DFT results

Q: What does r²SCAN give for amorphous Hf56Si37Al7 oxide (remark: a learned potential made the glass)?
A: The static dielectric constant is 10.3.

Q: What does r2SCAN with HSE06's shift give for non-crystalline S₄₉Te₃₈Ge₁₃ (remark: a learned potential made the glass)?
A: The refractive index n at λ = 1550 nm is 3.102.

Q: What does r2SCAN with HSE06's shift give for non-crystalline Hf₀.₇₇Al₀.₂₃O₁.₄₄N₀.₃ (remark: a learned potential made the glass)?
A: The theoretical optical gap E_opt from Tauc extrapolation is 4.09 eV and the refractive index n at λ = 633 nm is 2.158.

Q: What does r2SCAN with HSE06's shift give for non-crystalline Se₅₃S₂₄Ge₂₃ (remark: a learned potential made the glass; this method failed a lab check: Tauc gap, between like materials)?
A: The theoretical optical gap E_opt from Tauc extrapolation is 1.83 eV.

Task: estimate the r2SCAN+rVV10 result for non-crystalline In₂O₃-SiO₂-Ga₂O₃ (molar ratio 39.8:43.8:16.4) (remark: a learned potential made the glass).
Answer: mass density ρm 5.291 g/cm³, Young modulus 102 GPa, average cation coordination number 5.00, average distance between bonded atoms 1.986 Å and ΔE_form -2.19 eV atom⁻¹

Q: What does r2SCAN+rVV10 give for non-crystalline SiO₂-Y₂O₃-Al₂O₃ (molar ratio 72.6:24.2:3.2) (remark: a learned potential made the glass)?
A: The mass density ρm is 3.574 g/cm³, the Young modulus is 88.3 GPa, the average cation coordination number is 4.95, the average distance between bonded atoms is 1.974 Å and the ΔE_form is -3.32 eV atom⁻¹.

Q: What does r2SCAN with HSE06's shift give for non-crystalline HfO₂-BaO (molar ratio 79:21) (remark: a learned potential made the glass)?
A: The theoretical optical gap E_opt from Tauc extrapolation is 5.59 eV and the refractive index n at λ = 633 nm is 2.001.

Q: What does r2SCAN+rVV10 give for non-crystalline TiO₂-ZrO₂-Nb₂O₅ (molar ratio 80.4:16.5:3.1) (remark: a learned potential made the glass)?
A: The mass density ρm is 4.274 g/cm³, the Young modulus is 125 GPa, the average cation coordination number is 5.93, the average distance between bonded atoms is 1.985 Å and the ΔE_form is -3.32 eV atom⁻¹.

Task: estimate the r2SCAN+D3 result for non-crystalline Ge₃₇Se₃₁Te₁₉Si₁₃ (remark: a learned potential made the glass).
Answer: energy of formation per atom -0.0849 eV atom⁻¹

Q: What does r²SCAN give for non-crystalline B₂O₃-SiO₂-Y₂O₃ (molar ratio 46.8:38.7:14.5) (remark: a learned potential made the glass)?
A: The static dielectric constant is 6.28.

Q: What does r²SCAN give for non-crystalline S₇₆Sb₁₄Se₁₀ (remark: a learned potential made the glass)?
A: The static dielectric constant is 8.30.

Q: What does r2SCAN with HSE06's shift give for Hf-Al-O-N glass (cation ratio Hf:Al = 80:20, N/(N+O) = 0.48) (remark: a learned potential made the glass)?
A: The theoretical optical gap E_opt from Tauc extrapolation is 3.31 eV and the refractive index n at λ = 633 nm is 2.387.

Task: estimate the r2SCAN with HSE06's shift result for non-crystalline Si₀.₆₃Mg₀.₃₇O₀.₅₈N₀.₇ (remark: a learned potential made the glass).
Answer: theoretical optical gap E_opt from Tauc extrapolation 4.67 eV and refractive index n at λ = 633 nm 1.829

Q: What does r2SCAN+rVV10 give for non-crystalline N₃₄Si₆₆ (2.551 g/cm3) (remark: a learned potential made the glass)?
A: The Young modulus is 165 GPa, the mean coordination number (MCN) is 3.65, the average distance between bonded atoms is 2.029 Å, the ΔE_form is -0.470 eV atom⁻¹ and the pressure P is -2.3 GPa.

Q: What does r2SCAN with HSE06's shift give for non-crystalline ZnO-SnO₂-Ga₂O₃ (molar ratio 61.5:26.8:11.7) (remark: a learned potential made the glass)?
A: The refractive index n at λ = 633 nm is 2.022.

Q: What does r2SCAN with HSE06's shift give for amorphous Si64Zn24P12 oxide (remark: a learned potential made the glass)?
A: The theoretical optical gap E_opt from Tauc extrapolation is 5.22 eV and the refractive index n at λ = 633 nm is 1.537.

Task: estimate the r2SCAN+rVV10 result for non-crystalline SiO₂-ZrO₂-Al₂O₃-TiO₂ (molar ratio 61.3:18.3:7.5:12.9) (remark: a learned potential made the glass).
Answer: mass density ρm 2.907 g/cm³, Young modulus 77.3 GPa, average cation coordination number 4.41, average distance between bonded atoms 1.777 Å and ΔE_form -3.12 eV atom⁻¹

Task: estimate the r2SCAN+rVV10 result for non-crystalline GeO₂-Nb₂O₅-TiO₂-Bi₂O₃ (molar ratio 74:12.1:10.4:3.5) (remark: a learned potential made the glass).
Answer: mass density ρm 4.183 g/cm³, Young modulus 52.0 GPa, average cation coordination number 4.52, average distance between bonded atoms 1.845 Å and ΔE_form -2.10 eV atom⁻¹

Q: What does r2SCAN with HSE06's shift give for non-crystalline Al₂O₃-SrO (molar ratio 41.8:58.2) (remark: a learned potential made the glass)?
A: The theoretical optical gap E_opt from Tauc extrapolation is 5.04 eV and the refractive index n at λ = 633 nm is 1.684.

Q: What does r2SCAN with HSE06's shift give for non-crystalline ZnO-SiO₂-P₂O₅ (molar ratio 44.8:40.2:14.9) (remark: a learned potential made the glass)?
A: The theoretical optical gap E_opt from Tauc extrapolation is 5.36 eV and the refractive index n at λ = 633 nm is 1.586.

Q: What does r²SCAN give for non-crystalline Ta₂O₅-HfO₂-ZrO₂ (molar ratio 33.3:53.3:13.3) (remark: a learned potential made the glass)?
A: The static dielectric constant is 19.0.

Q: What does a learned potential give for non-crystalline SrO-SiO₂-Sc₂O₃ (molar ratio 56.4:37.2:6.4)?
A: The ρ_mass is 3.770 g/cm³, the number of atoms per unit volume is 64.97 atoms/nm³ and the average cation coordination number is 5.689.

Task: estimate the r²SCAN result for amorphous Si62Al38 oxynitride with 22% N (remark: a learned potential made the glass).
Answer: static dielectric constant 6.39

Q: What does r2SCAN with HSE06's shift give for non-crystalline La₀.₆Si₀.₄O₀.₇₃N₀.₆₅ (remark: a learned potential made the glass)?
A: The theoretical optical gap E_opt from Tauc extrapolation is 3.60 eV and the refractive index n at λ = 633 nm is 2.167.

Q: What does r2SCAN+rVV10 give for amorphous Ge32As14Te30Se24 (remark: a learned potential made the glass)?
A: The mass density ρm is 4.925 g/cm³, the Young modulus is 23.0 GPa, the mean coordination number (MCN) is 2.81, the average distance between bonded atoms is 2.535 Å and the ΔE_form is -0.0260 eV atom⁻¹.

Task: estimate the r2SCAN+rVV10 result for amorphous Ta40Ti39Nb21 oxide (remark: a learned potential made the glass).
Answer: mass density ρm 5.684 g/cm³, Young modulus 90.8 GPa, average cation coordination number 5.55, average distance between bonded atoms 1.942 Å and ΔE_form -3.07 eV atom⁻¹

Task: estimate the r2SCAN+D3 result for non-crystalline As₄₄Te₃₆.₄Se₁₉.₆ (remark: a learned potential made the glass).
Answer: energy of formation per atom 0.0723 eV atom⁻¹

Task: estimate the r²SCAN result for non-crystalline SiO₂-La₂O₃-Al₂O₃ (molar ratio 66.7:22.7:10.7) (remark: a learned potential made the glass).
Answer: static dielectric constant 10.5

Q: What does r2SCAN with HSE06's shift give for amorphous Zr36Si35Hf23Ti6 oxide (remark: a learned potential made the glass)?
A: The theoretical optical gap E_opt from Tauc extrapolation is 4.52 eV and the refractive index n at λ = 633 nm is 1.906.

Q: What does r2SCAN+rVV10 give for non-crystalline HfO₂-Sc₂O₃ (molar ratio 84.4:15.6) (remark: a learned potential made the glass)?
A: The mass density ρm is 8.074 g/cm³, the Young modulus is 141 GPa, the average cation coordination number is 6.24, the average distance between bonded atoms is 2.103 Å and the ΔE_form is -3.75 eV atom⁻¹.

Q: What does r²SCAN give for non-crystalline SiO₁.₀₆N₀.₆₂ (remark: a learned potential made the glass)?
A: The energy of formation per atom is -2.113 eV atom⁻¹.

Task: estimate the r2SCAN+rVV10 result for amorphous Ta63La37 oxide (remark: a learned potential made the glass).
Answer: mass density ρm 7.388 g/cm³, Young modulus 86.2 GPa, average cation coordination number 6.44, average distance between bonded atoms 2.199 Å and ΔE_form -3.34 eV atom⁻¹